Calculated properties

When the gas-phase dissociative ionization e⁻ + Zn(Me-amd)2 → Zn(Me-amd) + Me-amd⁺ (rearranged) + 2 e⁻ (Me-amd: N,N'-dimethylacetamidinato) is calculated with PBE0-D3(BJ)//ωB97X-D3(BJ) (remark: not checked against measurements), the 0 K thermochemical limit for the reaction is 11.76 eV. We ran rev-vdW-DF2//r²SCAN+rVV10 on the ligand transfer F* + BCl3 → Cl* + BFCl2, which hands Cl to a top Hf atom (originally bonded to 5 F and 3 O; already with 1 Cl in place of as many F) on fluorinated monoclinic HfO2(-111), with 18.3 F per nm² (1.31 nm² cell) (remark: not checked against measurements; the starting surface has a lower form; the surface is metastable, as it has a lower form) and found that its initial-state adsorption energy E$_{ads}$ (negative values indicate binding) is -0.32 eV. We ran RPBE//rev-vdW-DF2 on the reaction CH3C(CH3)NCCH2* → CH3C(CH2)NCCH2* + H* on Si-terminated NiSi2(111) and found that its reaction barrier measured from the adsorbed reactant is 0.90 eV. We ran ωB97M-V//ωB97X-D3(BJ) on the gas-phase dissociative ionization e⁻ + SnCl2(py) → SnCl2⁺ + pyridine + 2 e⁻ (py: pyridine) (remark: not checked against measurements) and found that its 0 K thermochemical limit for the reaction is 10.95 eV. We ran BEEF-vdW on rescaled rev-vdW-DF2 geometries on Sb_Si in NiSi(111) (Ni/Si-terminated, site depth 4.9 Å) (unit cell with b < a < c) (remark: the same calculation in rev-vdW-DF2 missed its lab check on pure metals) and found that its substitution energy E$_{sub}$ with SbH$_{3}$ gas minus 3/2 H$_{2}$ as the Sb reservoir and solid Si as the Si reservoir is 0.07 eV. We ran LC-ωPBE-D3(BJ)/SMD//B3LYP-D4 on water-induced Si–Ge bond scission in aqueous SiH$_{2}$(OH)-GeH$_{3}$ (a molecular model of SiGe) (pure water, 3 explicit water molecules added, via the associative pathway) (remark: this method missed its lab check; the change with temperature is unreliable; ωB97M-V's barriers for Ge and SiGe are far above those from measured etch rates) and found that its log10 of the Eyring rate constant per bond (s⁻¹) in pure water at 80 °C is -3.4 and its log10 of the Eyring rate constant per bond (s⁻¹) in pure water at 160 °C is -2.0. When substitutional Ti on the Si site 2.3 Å below the Mo/Si-terminated (110) surface of tetragonal MoSi$_{2}$ is calculated with rev-vdW-DF2 (remark: this method missed its lab check on pure metals), the substitution energy E$_{sub}$ (Ti on the Si site, elemental solid reference states) is 0.56 eV and the energy of segregation from the corresponding site 4.5 Å deep to this site (negative if favorable) is -0.24 eV. We ran ωB97M-V//ωB97X-D3(BJ) on the gas-phase ion-pair formation e⁻ + BMeEt → BEt⁺ (rearranged) + CH3⁻ + e⁻ (remark: not checked against measurements) and found that its 0 K thermochemical limit for the reaction is 11.64 eV. We ran HSE06 on C_i near the SiO$_{2}$/4H-SiC interface, polar (0001) and (000-1) faces (0.9 Å into the amorphous SiO2 from interface 1, the Si face, (0001), of 4H-SiC against SiO2, bonded to 1 C + 1 O + 1 Si at charge +2, bonded to 1 C + 2 Si at charge -2, Fermi level at the VBM of 4H-SiC, against graphite) (remark: one site in one model; not checked against measurements) and found that its defect formation energy E$_{f}$ for q = +1 is 0.01 eV. When CH$_{2}$CCH$_{2}$ adspecies on the Si-terminated (011) surface of IrSi (cell axes b < a < c) is calculated with detailed balance with unit sticking on r²SCAN+rVV10//rev-vdW-DF2 (remark: the same calculation in rev-vdW-DF2 missed its lab check on binding energies), the log10 of the desorption rate constant in s⁻¹ at 200 °C is -5.7, the log10 of the desorption rate constant in s⁻¹ at 300 °C is -1.5 and the log10 of the desorption rate constant in s⁻¹ at 400 °C is 1.4. We ran rev-vdW-DF2 on cleavage of bromine from surface-bound SiBr$_{2}$CH$_{3}$, with SiBrCH$_{3}$ and Br both staying adsorbed, on TaSi$_{2}$(10$\bar{1}$2) terminated by silicon (remark: this method missed its lab check) and found that its reaction barrier measured from the adsorbed reactant is 0.04 eV. When the reaction N-H* + Si2H6 → N-SiH3* + SiH4 on amorphous Si$_{2}$N$_{2}$O surface terminated with 1.7 NH$_{2}$, 3.4 OH and 3.4 NH groups per nm² (1.18 nm² of surface per supercell) is calculated with r²SCAN+rVV10 (remark: this method missed its lab check on barriers; its edge-sharing tetrahedra may be unusually reactive; one patch of a glass that a learned potential made; the slab has a lower form), the activation barrier relative to the adsorbed state is 1.77 eV and the ΔE‡ relative to the separated reactants is 1.30 eV. When Mn_Ga at the (111) extrinsic stacking fault in gallium arsenide in F$\bar{4}$3m (net charge -1, measured from its energy in the bulk on whichever side of the polar fault is lower in energy) is calculated with PBEsol on rescaled r²SCAN geometries (VASP) (remark: not checked against measurements; uncertain by about 0.005 eV from the potential step across the fault), the site energy at 1.2 Å from the fault center toward the anion face (cubic stacking) is 0.007 eV, the E$_{seg}$ (hexagonal stacking, 2.0 Å from the fault midplane toward the cation face) is -0.010 eV and the site energy at 4.5 Å from the fault center toward the anion face (hexagonal stacking) is -0.015 eV. We ran r²SCAN+rVV10 on the reaction 1/2 O2(g) → O(surface) on Si0.5Ge0.5(100)-(2×1), with one H on each dimer atom, after adsorbing 0.8 O per nm² (1.23 nm² cell) (remark: this method missed its lab check on metals; a rebuilt layer, which a real surface needn't reach; one random arrangement of the alloy) and found that its cumulative average reaction energy up to this coverage, starting from zero is -3.62 eV. We ran scalar-relativistic ωB97M-V on an isolated pair of neutral As and Rb atoms (lowest electronic state found, relative to the separate atoms) (remark: not checked against measurements) and found that its interaction energy at a separation of 0.3 Å is 7879.1 eV, its interaction energy at a separation of 0.35 Å is 5306.8 eV, its interaction energy at a separation of 0.4 Å is 3704.2 eV, its interaction energy at a separation of 0.45 Å is 2639.9 eV, its interaction energy at a separation of 0.5 Å is 1944.2 eV and its interaction energy at a separation of 0.6 Å is 1094.6 eV. We ran r²SCAN-D4//ωB97X-D3(BJ) on the gas-phase reaction between BCl$_{3}$ and SiCl$_{3}$ yielding BCl$_{2}$ and SiCl$_{4}$ by abstraction (remark: the same calculation in ωB97M-V missed its lab check on activation energies) and found that its activation enthalpy at 298 K relative to the separated reactants on the doublet surface is 49.0 kJ/mol. When Rh ad-cluster of 2 atoms on Cu(111) (most stable configuration found, no reaction with the surface) is calculated with r²SCAN+rVV10 (remark: this method missed its lab check), the E$_{b}$/n relative to isolated adatoms (positive = attractive) is 0.56 eV, the energy cost of splitting off one atom as an isolated adatom is 1.11 eV, the energy per atom above the bulk-metal reference is 1.76 eV and the binding energy per atom relative to free atoms (positive = bound) is 4.02 eV. We ran ωB97M-V/SMD//B3LYP-D4 on the second transition state in the aqueous cleavage of the Si-N bond of Si(NHSiH3)(OH)2-NHSiH3 (a cluster model of silicon nitride) by HF2⁻ (3 further explicit waters, etchant at 1 mol/L, associative path; at this point: Si-N breaks) and found that its Si-N WBO (bond to leaving group) is 0.17, its central Si atomic charge (IAO) is 1.89 e and its IAO charge q(N) of the leaving atom is -0.99 e. We ran PBEsol ΔSCF on r²SCAN+rVV10 geometries on a surface O atom (bonded to H and 2 Al, and to Al of the adsorbate; donating 2 H bonds to O; 0.1 Å above the adsorbate-free surface's top heavy atom) beside intact adsorbed AlMe2(OiPr) on hydroxyl-terminated α-Al$_{2}$O$_{3}$(0001) at a bridging OH coverage of 15.3 nm⁻² (surface coverage 0.73 nm⁻²) (remark: its lab check passed, but had no case like this) and found that its O 1s XPS binding energy referred to the vacuum level of the surface before adsorption and calibrated to a single measured peak is 536.41 eV and its O 1s CLS relative to the substrate component is 2.07 eV. We ran HISS on a regular Zn-O bond near the interface of amorphous Al2O3 on amorphous InGa3Zn2O8 (0.5 Å into the amorphous InGa3Zn2O8 from interface 2, total charge 0, reaction: among the atoms of Zn-O + H2O, a step that breaks O-Al, Al-O and O-H and forms In-O, O-Al and O-H) (remark: one path at one site in one model; not checked against measurements) and found that its E$_{IS}$ relative to neutral site + H$_{2}$O(g) is 0.22 eV and its E$_{FS}$ − E(site⁰) − E(H$_{2}$O, gas) is 0.51 eV. When the arsenic-fluorine pair (AsN–FN) in wurtzite gallium nitride (ground-state structure at each charge state q) is calculated with r2SCAN (remark: its two charges lie on unlike sites or axes; not checked against measurements), the E(2+/0) - E$_{VBM}$ is 1.64 eV, the linear pressure coefficient of ε(+2/0) − E$_{VBM}$ is -4 meV/GPa and the pressure coefficient of the (+2/0) transition level relative to the conduction band, as depth below the CBM is 40 meV/GPa. When Bi$_{3}$Rh in Pnma (after r2SCAN structural relaxation, unit cell with b < a < c) is calculated with r²SCAN + Boltzmann transport with a constant mean free path (remark: this method missed its lab check; without dispersion, so weakly bound layers or chains may lie too far apart; the mean Hall coefficient's sign depends on the scattering that is assumed; so anisotropic that a polycrystal's value can lie far from the mean), the normal Hall coefficient at 295 K (low field along a, negative for n-type conduction) is 1.27 ×10⁻¹⁰ m³/C, the 295 K ordinary Hall coeff. (low field, B along b, − for electrons, + for holes) is 1.22 ×10⁻¹⁰ m³/C, the low-field ordinary Hall coeff. (295 K, B ∥ c, n-type negative) is 5.08 ×10⁻¹⁰ m³/C and the ordinary R$_{H}$ at 295 K (low-field limit, directional average, negative if electron-like) is 2.52 ×10⁻¹⁰ m³/C. We ran r2SCAN on an O atom (bonded to 1 In, 1 Ga and 1 Zn at 1.85 to 2.06 Å) in amorphous In-Ga-Zn-O (In:Ga:Zn = 3:1:2) (defect-free, melt-quenched sample 3) (remark: such values missed their lab check; a learned potential made the glass) and found that its electric quadrupole coupling constant C_Q of the O-17 nucleus is 5.18 MHz and its asymmetry η$_{Q}$ of the quadrupole coupling tensor is 0.20. When Zr on Ca's site in CaF2 in Fm-3m is calculated with G0W0 from r²SCAN + r²SCAN relaxation energies (remark: less sure for a partly filled d or f shell; the host's gap may be too narrow; not converged with the cell's size; not checked against measurements), the E(2+/+) - E$_{VBM}$ is 7.27 eV. When niobium on the germanium site (NbGe) in alpha-germanium telluride is calculated with HSE06 (remark: this method missed its lab check), the q$_{max}$ (stable charge states) is 1 e and the q$_{min}$ (lowest stable charge state) is 0.00 e. When B solute atom at an Si lattice site, coherent TB on (111), in silicon in Fd$\bar{3}$m (defect charge 0, associated charge carrier included, high-doping limit) is calculated with r²SCAN (VASP) (remark: not checked against measurements), the ΔE$_{seg}$ (site adjacent to the fault plane, nearest position, negative = segregation favored) is 0.022 eV and the minimum segregation energy among sites near the fault, negative if attractive is -0.011 eV. We ran ωB97M-V//ωB97X-D3(BJ) on the reaction S(O)H$_{2}$⁺(g) → S(O)H⁺(g) + H(g) (remark: not checked against measurements) and found that its ΔE of dissociation at 0 K is 2.37 eV. We ran r2SCAN on a hydroxyl's H at an O vacancy holding two H (charge +2) in amorphous indium-zinc oxide (1:1 In:Zn) (remark: such values missed their lab check, which had only other elements; a learned potential made the glass; some sites aren't minima in HSE06) and found that its unsigned quadrupolar coupling C_Q of the ²H nucleus, average of 4 sites is 0.225 MHz, its smallest ²H NMR quadrupolar coupling magnitude C_Q in a set of 4 sites is 0.166 MHz, its max. absolute ²H QCC (C_Q, 4 sites) is 0.264 MHz and its site-to-site variation in the absolute ²H quadrupole coupling constant C_Q (1σ, 4 sites) is 0.043 MHz. We ran optB88-vdW//rev-vdW-DF2 on CH$_{3}$C(CH$_{3}$)O* + O* → CH$_{3}$C(CH$_{2}$)O* + OH* on Ru(0001) (remark: the same calculation in rev-vdW-DF2 missed its lab check; the barrier may be too low, as DFT didn't follow the whole path) and found that its activation energy relative to the separately adsorbed reactants is 0.96 eV. We ran PBEsol ΔSCF on HSE06 geometries on a Si atom (bonded to 2 O at 1.62 to 1.66 Å and 2 Si at 2.38 to 2.50 Å; 0.5 Å into the Si from the interface) in a stack of Si4O5N2 on Si(001) (remark: atoms' shifts narrowly missed their lab check; one small model of the interface; the frozen core made Si's shifts 12% too large in test molecules) and found that its Si 2p CLS vs. mean BE inside the Si is 1.97 eV, its Si 2p binding energy shift without final-state screening, measured from the average line inside the silicon is 1.40 eV and its final-state (relaxation) component of the Si 2p chemical shift referenced to the mean peak position inside the silicon is 0.57 eV. We ran ωB97M-V//ωB97X-D3(BJ) on gaseous SnCl (name: tin monochloride) and found that its Sn 5p weight in the excess-electron MO of the relaxed anion is 94 %, its Cl 3p weight in the excess-electron MO of the relaxed anion is 5 % and its root-mean-square radius of the excess electron's orbital at the optimized anion geometry is 2.1 Å. When the magnesium-vacancy pair (MgHf–VO) in HZO in Pc (polar orthorhombic phase, alternating Hf/Zr (001) layers, charge state -2, O site coordinated by 2 Hf (2.13–2.25 Å) and 2 Zr (2.13–2.26 Å)) is calculated with r2SCAN (remark: such values missed their lab check, which had only other elements; the frozen core may make Hf's shifts 10 to 20% too large), the initial-state shift in Hf 4f core-electron binding energy (ΔCEBE) from its perfect-crystal value, for a single atom 2.7 Å from the defect center is -0.75 eV.